Crystal	Case	Functional	Remark	C_Q(¹⁷O) [MHz]	Quadrupolar asymmetry parameter η<sub>Q</sub>
low-density amorphous InGaZnO<sub>4</sub> (4.75 g/cm³)	O atom (neighbours Zn at 2.01 Å (which has 3 O), Ga at 2.03 Å (3 O), In at 2.16 Å (5 O), In at 2.40 Å (6 O); 2.63 Å from the defect) at an O vacancy holding one H (charge -1; as H on metal; the missing O was bonded to 2 Ga and 1 Zn; nearest metals Zn at 1.7 Å, Ga at 1.7 Å, Ga at 2.9 Å, Ga at 3.5 Å and In at 3.8 Å)	HSE06 on r2SCAN geometries	such values missed their lab check; a learned potential made the glass; metals trap two of the electrons, and in HSE06 such forms are almost never as stable as charge +1	2.46	0.16